## tetragonal Tl3CdF5 (space group P4/nmm)
r2SCAN+rVV10 results
D_calc: 8.08 g/cc
energy relative to the most stable decomposition products: 26 meV atom⁻¹
E_coh: 3.50 eV per atom

## rhombohedral TlMnCl4 (space group R-3)
r2SCAN+U+rVV10 results
volume: 26.2 Å3/atom